DFT results

## oxygen vacancy with 2 incorporated hydrogen atoms near the interface of amorphous La2O3 on amorphous SiO2, in the amorphous La2O3, 0.5 Å away from interface 1
DFT-HSE06 results
remark: one site in one model; a metastable level; includes a wider rearrangement of the stack; this method missed its lab check
(+2/+1) charge transition level above the VBM of amorphous La2O3: 4.27 eV

## V_O defect in the interface region of a-La2O3 on a-HfO2, z = 1.2 Å into a-La2O3 (z = 0 at interface 1), bonding neighbors: 1 Hf, 3 La
DFT-HSE06 results
remark: one site in one model; this method missed its lab check
(+1/0) charge transition level above the VBM of amorphous La2O3: 3.62 eV
EC − Et (+1/0, a-La2O3): 1.10 eV
(+1/0) charge transition level above the VBM of amorphous HfO2: 4.31 eV
EC − Et (+1/0, a-HfO2): 1.25 eV